Na7O2BrCl2 in I4/mmm, No. 139 was studied in r²SCAN + spin-orbit coupling, where its r2SCAN gap with SOC equals 2.62 eV.
Within r2SCAN, Yb5Si3O12S in P63/m, No. 176 is found to have a sulfur site moment of 0.07 μB.
Within r²SCAN+U+rVV10 shifted to the HSE06 gap, Co2Br3Cl in Pmm2 is found to have a direct absorption edge (α = 1 μm⁻¹) of 3.97 eV, a calculated onset–gap separation (E_onset − E_gap) of 0.33 eV, a direct absorption edge (α = 10 μm⁻¹) of 4.25 eV, an optical absorption coefficient for vertical transitions at a wavelength of 589 nm of 0.00 per μm and an ideal solar cell efficiency for a 0.5 μm thick absorber with direct absorption only of 0.1 %.
Within r2SCAN, Ca2ZrTiSi2O10 in P-1, No. 2 is found to have an electron effective mass m* of 6.10 m_0.